First-principles data

Task: estimate the DFT-PBEsol result for zinc metatitanate [P-1, no. 2] (-1% (001) biaxial strain).
Answer: average volume per atom 13.9 Å3/atom

Q: What does DFT-r2SCAN give for LaAuAl intermetallic [P-62m, no. 189]?
A: The average volume per atom is 23.4 Å3/atom.

Task: estimate the DFT-HSE06 result for Ir2Si [Fm-3m].
Answer: S-wave velocity of the polycrystalline material 1.796 km/s and Debye temperature from elastic constants 248.4 K

Q: What does r²SCAN+D3(BJ)-ATM give for cadmium platinum arsenide (CdPt5As) [P4/mmm, no. 123]?
A: The near-Fermi-level density of states (DOS, window half-width ≈ 0.2 eV) is 0.407 states/eV per atom.

Q: What does DFT-r2SCAN give for MgY2F8 [C2/m] (+3% uniaxial strain along [010])?
A: The lowest zone-center optical phonon frequency (negative if imaginary) is 115.8 cm-1, the average high-frequency dielectric constant is 2.247 and the n_∞ (orientational average) is 1.499.

Q: What does DFT-HSE06 give for ZrCoGe [P4/nmm]?
A: The elastic modulus C33 is 316.1 GPa, the elastic modulus C44 is 92.73 GPa, the VRH Poisson's ratio is 0.260, the longitudinal sound speed in the polycrystalline material is 6.094 km/s, the S-wave velocity of the polycrystalline material is 3.471 km/s and the Debye temperature from elastic constants is 461.3 K.

Q: What does MACE-MPA-0 (machine-learned potential) give for Al2AsIn2N2P [Pmm2, no. 25] (remark: doubtful: it relaxed to a cell whose proportions differ from the given one's by over 8%)?
A: The maximum phonon frequency at Γ (simulation cell) is 625.3 cm-1 and the mixing energy relative to In4N2PAs and Al4N2PAs in the Pmm2 structure is 15.04 meV/atom.

Q: What does DFT-HSE06 give for indium gallium arsenide (InGa2As3) [C2221, no. 20]?
A: The computed E_g^dir is 0.906 eV.

Q: What does PET-OMat-S (machine-learned potential) give for CaSe4SiTl2 [I-42m, no. 121]?
A: The lowest zone-center optical phonon frequency (negative if imaginary) is 22.17 cm-1.

Task: estimate the revM06 result for indium gallium phosphide (InGa2P3) [Cmc21, no. 36].
Answer: computed E_g^dir 3.396 eV

Task: estimate the DFT-PBEsol result for AsSb3Y4 [Pm-3m, no. 221].
Answer: average volume per atom 27.4 Å3/atom

Q: What does DFT-r2SCAN give for C6Si5Ti [R3, no. 146]?
A: The lowest zone-center optical phonon frequency (negative if imaginary) is 214.6 cm-1, the average high-frequency dielectric constant is 8.268, the n_∞ (orientational average) is 2.875 and the optical anisotropy Δn (n_e − n_o) is 0.079.

Q: What does HISS give for zirconium titanium niobium nitride (ZrTiNbN3) [P312, no. 149]?
A: The computed bandgap energy is 0.00 eV.

Task: estimate the DFT-PBEsol result for Sc2CuAgSn2S6 [Cm] (+2% uniaxial strain along [100]) (remark: doubtful).
Answer: total (electronic + ionic) dielectric constant 34.3

Task: estimate the optB86b-vdW result for Fe2Ni intermetallic [Fd-3m, no. 227].
Answer: near-Fermi-level density of states (DOS, window half-width ≈ 0.2 eV) 0.872 states/eV per atom, spin polarization P close to the Fermi level -26.96 % and largest single-site spin moment (m_max) 2.010 μB

Q: What does DFT-r2SCAN give for scandium zirconium nitride (Sc2ZrN) [Immm, no. 71]?
A: The near-Fermi-level density of states (DOS, window half-width ≈ 0.2 eV) is 0.821 states/eV per atom and the average Fermi velocity is 2.865 10⁵ m/s.

Task: estimate the CAM-B3LYP result for rubidium indium sulfide (RbInS2) [I4/mcm, no. 140].
Answer: computed E_g^dir 5.965 eV

Q: What does DFT-HSE06 give for indium palladium arsenide (InPd5As) [P4/mmm, no. 123] (remark: without LO-TO splitting)?
A: The highest optical phonon frequency at Γ is 236 cm-1.

Task: estimate the DFT-r2SCAN result for NiRu2 [P-3m1] (on the lattice of NiCu2).
Answer: mean nearest-neighbor separation 2.481 Å and average distance from the Ru site to its 12 nearest neighbors 2.503 Å

Task: estimate the PET-OMAD-S (machine-learned potential) result for C2SiTi [P3m1, no. 156].
Answer: lowest zone-center optical phonon frequency (negative if imaginary) 193.2 cm-1, orientation-averaged phonon thermal conductivity at 300 K 80.07 W/m-K, 300 K lattice thermal conductivity (LTC) transverse to the c axis 94.62 W/m-K, lattice thermal conductivity in the c direction at 300 K 50.98 W/m-K and isotopically pure lattice thermal conductivity κ_pure at 300 K, averaged over x, y and z 86.15 W/m-K

Task: estimate the SOGGA11 result for TiIrRhCu [Pmmm].
Answer: computed bandgap energy 0.00 eV

Q: What does DFT-HSE06 give for gallium aluminum nitride (GaAlN2) [R3m, no. 160]?
A: The computed bandgap energy is 3.89 eV.

Task: estimate the DFT-PBEsol result for hafnium cobalt palladium germanide (Hf2CoPdGe2) [P3m1, no. 156].
Answer: near-Fermi-level density of states (DOS, window half-width ≈ 0.2 eV) 0.483 states/eV per atom, Voigt–Reuss–Hill shear modulus 66.41 GPa, polycrystalline Young's modulus (Hill) 175.5 GPa, elastic modulus C11 261.7 GPa, elastic modulus C12 160.7 GPa and elastic modulus C13 108.2 GPa

Task: estimate the DFT-HSE06 result for Ba4ZnAl intermetallic [P4/mmm, no. 123] (remark: doubtful).
Answer: near-Fermi-level density of states (DOS, window half-width ≈ 0.2 eV) 0.560 states/eV per atom